Task: estimate the HSEsol result for Os at a substitutional site in diamond-cubic Ge [Fd$\bar{3}$m] (ground-state structure at each charge state q).
Answer: lowest principal value of the elastic dipole tensor for q = -1, E$_F$ = E$_{VBM}$ (positive = expansive) -3.2 eV, intermediate principal component of the defect elastic dipole in charge state -1, Fermi energy at the valence-band maximum, positive for a defect that expands the host -2.7 eV and elastic dipole tensor, max. principal value (q = -1, E$_F$ at VBM, > 0 for expansion) 3.2 eV

Q: What does r2SCAN+rVV10 give for the reaction AsH2C(CH3)3(g) + CH3* → AsHC(CH3)3* + CH4(g) (exchange with a surface group; the molecule's H atom bonds to the surface group's C atom, and the rest of the molecule stays on the surface) at a surface Ga atom on otherwise clean GaAs(111)A-2x2 (neighbouring As capped by H, 1.66 nm² simulation cell)?
A: The Bader partial charge of the reacting carbon atom at the transition state is -0.42 e, the Bader partial charge of the reacting arsenic atom at the transition state is 0.29 e and the Bader partial charge of the reacting hydrogen atom at the transition state is 0.17 e.

Task: estimate the DFT-LDA result for perovskite-type SrZrO$_3$ with 2 La and 1 vacancy, both on the Sr sublattice, per 8 formula units (lowest-energy ordering sampled, stress-free Pm structure, pseudocubic axes labeled so that a ≤ b ≤ c) (remark: the same calculation in PBEsol on the r2SCAN+rVV10 structure missed its lab check).
Answer: clamped-ion permittivity ε$_∞$,a 4.71, high-frequency relative permittivity ε$_∞$ in the b direction 4.72 and ε$_∞$ along c 4.74

Task: estimate the PBEsol ΔSCF on r2SCAN+rVV10 geometries result for a surface Ta atom (bonded to 6 O; 3.8 Å below the adsorbate-free surface's top heavy atom) beside the adsorbed product of the step O-H* + O-Ta(NtBu)(NEt2)2* → (O)2Ta(NtBu)(NEt2)* + HNEt2 (earlier: Ta(NtBu)(NEt2)3 binds at O-H and loses NEt2 as HNEt2) on a-Ta$_2$O$_5$ (4.7 OH/nm²) (adsorbate coverage of 0.79 per nm²) (remark: its lab check passed, but had no case like this; one small patch, and a learned potential made the glass; the surface is metastable, as it has a lower form; its calibration, in a metal, may not carry over; the product may have lower forms; less sure for a transition metal in a compound).
Answer: Ta 4f7/2 core ionization energy (relative to the vacuum level of the surface with no adsorbate, calibrated using one experimental peak) 30.41 eV

Q: What does r2SCAN-D4//ωB97X-D3(BJ) give for the gas-phase dissociation SnF(hmds) → Sn(hmds) + F (hmds: bis(trimethylsilyl)amido) (remark: not checked against measurements)?
A: The bond dissociation energy at 0 K is 5.28 eV.

Q: What does DFT (PBEsol) give for diffusion of N in bulk bcc Ta (remark: the same calculation in r2SCAN missed its lab check)?
A: The E$_{mig}$ (interstitial N) is 1.55 eV.

Q: What does r2SCAN molecular dynamics give for one impact of a neutral 15 eV Ar atom on GaN(0001), with three Cl for every four top Ga atoms (incident along the normal, aimed at a point 0.1 Å from the middle of the widest gap between the top atoms, on a line that passes 0.89 Å from Ga 0.1 Å below the top and 0.96 Å from N 0.7 Å below the top, slab at 0 K) (remark: not checked against measurements; one trajectory, not a mean)?
A: The reflected Ar kinetic energy is 2.46 eV, the fraction of incident energy retained by the reflected Ar is 16.4 %, the outgoing angle of the reflected argon atom with respect to the surface normal is 6 ° and the θ$_{scat}$ of reflected Ar (measured from the incident direction) is 174 °.

Q: What does r2SCAN meta-GGA give for an O atom (bonded to 1 Ga and 2 Zn; 2.84 Å from the defect) at an O vacancy holding two H (charge 0; as two H on metals; the missing O was bonded to 2 Ga and 1 Zn; nearest metals Ga at 1.8 Å, Ga at 1.9 Å, Zn at 2.4 Å, Zn at 2.6 Å and Ga at 3.4 Å) in amorphous Ga-Zn oxide (Ga:Zn = 1:1) (remark: such values missed their lab check; a learned potential made the glass; includes a lasting rearrangement of the glass; the sign means little, as η is near 1)?
A: The C_Q(¹⁷O) is 4.38 MHz and the electric-field-gradient (EFG) asymmetry η is 0.98.

Task: estimate the r2SCAN+rVV10 result for one HF molecule in ordinary-density a-SiO$_2$ constructed with a bond-switching algorithm (at one cell's bottleneck, in a ring of 7 Si and 7 O atoms, centred 2.45 Å from the nearest atom of the undisturbed glass, closest contact H to O 1.62 Å) (remark: the glass is a bond-switching model).
Answer: jump length across the barrier 3.6 Å, maximum net host-atom displacement Δr$_{max}$ for the jump 0.3 Å, single-jump E$_a$ from the less stable side (coarser settings) 0.19 eV and ΔE‡ for that one hop from the deeper to the shallower site (coarser settings) 0.31 eV

Q: What does B3LYP-D4/C-PCM give for TS-1 of the aqueous acid-hydrolysis cleavage of the Si–N bond of SiF$_3$–NHSiH$_3$ (cluster representing Si3N4) with H$_3$O⁺ (4 further explicit waters, etchant at 1 mol/L, associative path; at this point: Si-O forms)?
A: The interatomic distance r(Si-N) for the bond to the departing group is 1.684 Å, the magnitude of the imaginary vibrational frequency is 132 1/cm, the r(Si–O, forming) is 2.238 Å and the angle of the bond being formed to the leaving-group bond is 84 °.

Q: What does HSE06 on r2SCAN geometries give for an In atom (bonded to 6 O; to 5 O without the defect; 2.56 Å from the defect) at interstitial H (charge -1; as a hydroxyl; nearest metals In at 2.5 Å, In at 2.6 Å, In at 2.7 Å, Ga at 2.8 Å and Ga at 3.1 Å) in a-In-Ga-O (cation ratio In:Ga = 2:1) (remark: such values missed their lab check, which had only other elements; a learned potential made the glass; metals trap two of the electrons, and in HSE06 such forms are almost never as stable as charge +1; includes a lasting rearrangement of the glass; the sign means little, as η is near 1)?
A: The ¹¹⁵In quadrupolar coupling constant C_Q is -324 MHz.

Q: What does r2SCAN meta-GGA give for interstitial O atom in the vicinity of the a-HfO$_2$/a-InGaZn$_4$O$_7$ interface (on the a-InGaZn$_4$O$_7$ side, 4.0 Å from interface 2, bonds: 1 O at charge +2, 4 Zn at charge -2, Fermi level at the valence band maximum of a-InGaZn$_4$O$_7$, chemical potential from O$_2$ molecules) (remark: one site in one model; not converged with the cell's size; not checked against measurements)?
A: The E$_f$ (q = +2) is 0.17 eV and the E$_f$ (q = +1) is 0.54 eV.